r²SCAN run on Si vacancy (V_Si) near the SiO2/4H-SiC(1-100) interface, 1.1 Å deep in the 4H-SiC at interface 2, bonded to 3 C atoms and 1 O atoms (remark: one site in one model; a metastable level in HSE06; includes a wider rearrangement of the stack; its rebonding leaves an atom further out short of a bond; a broken-symmetry spin state; the same calculation in HSE06 missed its lab check) finished: ε(-1/-2) − E_VBM, 4H-SiC = 1.92 eV